Computed values

| Formula | Symmetry | System | Functional | Remark | Result |
|---|---|---|---|---|---|
| C40 VSi2 | P6222 | - | TASK | not checked against measurements | spin-summed Fermi surface area 16.6 Å⁻²; average Fermi velocity 3.10 ×10⁵ m/s; density of states at the Fermi level 0.571 states/(eV atom) |
| gaseous WCl4⁺ | - | doublet, cation of: tungsten tetrachloride | ωB97X-D3(BJ) | - | ZPVE 0.154 eV; lowest harmonic vibrational wavenumber 92 cm⁻¹; highest ν_harm 491 cm⁻¹ |
| gas-phase dissociative ionization e⁻ + HfCpH2 → HfCpH⁺ + H + 2 e⁻ | - | - | r2SCAN-D4//ωB97X-D3(BJ) | not checked against measurements | reaction threshold energy from thermochemistry at 0 K 9.27 eV |
| Σ29 (423)[11-2] symmetric tilt grain boundary in bcc Ta | - | - | DFT-PBEsol | the same calculation in r2SCAN missed its lab check | grain boundary energy per unit area 1.372 J/m2 |
| monoclinic yttrium aluminum nitride YAl₃N₄ | Cm | Fe_Y defect, atomically ordered alloy | r2SCAN with HSE06 band edges | such peaks were too low in GaN; this method missed its lab check on levels | photoluminescence peak energy for radiative recombination of a conduction-band electron with the defect in charge state +1 1.97 eV |
| inward diffusion of N at the Al-terminated RuAl(100) surface | - | 1.4 N atoms/nm², from its most stable site up to 2.15 Å deep to that 2.15 to 4.3 Å deep | r2SCAN+rVV10 on rescaled rev-vdW-DF2 geometries | not checked against measurements | overall classical barrier height (ZPE excluded) 1.99 eV |
| 4H-SiC | - | Coᵢ defect, 4H polytype, charge state +1, S = 1, approximate C_3v symmetry | r2SCAN on HSE06 geometries | - | total spin-up minus spin-down population of the C atoms 0.26 electrons; total spin-up minus spin-down population of the Co atoms 1.59 electrons; total spin-up minus spin-down population of the Si atoms 0.15 electrons |
| pristine amorphous InGaZnO₄ | - | etch step CF3I(g) → CF3 (on 1 O) + I (on 2 Zn) (CF3I breaking its C-I bond), lateral cell size: 1.16 nm² | rev-vdW-DF2//r2SCAN+rVV10 | not checked against measurements; one patch of a glass that a learned potential made | initial-state adsorption energy Ead (negative for binding) -0.92 eV; reaction energy ΔEr (product relative to isolated reactants) -2.60 eV |
| cyclo[C(CHC)CH(O)CCHCHCH]* + O* → cyclo[C(CHC)CCHCHCCH(O)]* + OH* on Ru(101̄5) | - | - | rev-vdW-DF2 | not checked against measurements | energy of reaction with all species adsorbed separately 0.50 eV |
| previously bare (111) facet of bixbyite-phase In₂O₃ on which O atoms at an areal density of 1.7 nm⁻² have each been replaced with 2 F | - | reaction O(surface) + 2 HF(g) → 2 F(surface) + H2O(g), in-plane supercell area: 1.78 nm2 | r2SCAN+rVV10 | not checked against measurements | average reaction energy from zero to this coverage -2.26 eV; mean reaction energy between 0.6 nm⁻² and this coverage -2.22 eV |
| gas-phase dissociative electron attachment e⁻ + SiH3(NEtMe) → SiH3 + NEtMe⁻ | - | - | B2GP-PLYP-D3(BJ)//ωB97X-D3(BJ) | not checked against measurements | reaction threshold energy from thermochemistry at 0 K 3.19 eV |
| reaction Ti(N(CH3)2)2(NH)* → Ti(N(CH3)2)2N* + H* on N/Ti-terminated TiN(100) | - | - | optB88-vdW//rev-vdW-DF2 | the same calculation in rev-vdW-DF2 missed its lab check | energy barrier for the surface reaction from the adsorbed initial state 1.21 eV |